RPBE run on Al diffusion along the Σ13 (510)[001] symmetric tilt grain boundary in fcc Cu (remark: the same calculation in r2SCAN missed its lab check; may depend on the cell's width) finished: migration barrier of the Al interstitial or interstitialcy (along [1-50]) = 1.60 eV